First-principles data

With DFT-PBEsol, we obtain for Cd1 I4 Na2 in Cmmm (remark: doubtful) a hole effective mass (harmonic mean over directions) of 0.984 mₑ.
With PBEsol+SOC, we obtain for Al1 Au1 Hf1 in F-43m a hole effective mass (harmonic mean over directions) of 1.243 mₑ.
Calculations on PbSb2O6-type CaSb2O6 (-4.5% equibiaxial strain in (0001)) with mBJ (remark: doubtful) yield a hole effective mass (harmonic mean over directions) of 2.563 mₑ.
With DFT-PBEsol, we obtain for AgLiTe in Pnma (remark: doubtful) a hole effective mass (harmonic mean over directions) of 0.372 mₑ.